crystal  space group  system  functional  computed Eg [eV]
Li2PbF6  P-31m, trigonal  -  HSE06  5.3
TiVInC(11-20)  P63mc, hexagonal  6.1 Å thin film  HSE06  0.0
Cd2Zn2Se3Te(11-20)  R3m, rhombohedral  8.4 Å thin film  PBEsol  1.4
Fe3Co3Pd  I4mm, tetragonal  -  PBEsol+DMFT  0.0
Ca2LaBiO6  R-3  (11-20) surface, 6.0 Å film  HISS+SOC  3.7
hexagonal SrNiO3  -  -  HSE06  3.1
Mg2Y2Cu  Ibam, orthorhombic  -  HSE12  0.0
YNi2In(10-10)  P63/mmc, hexagonal  11.3 Å thin film  HSE12s  0.0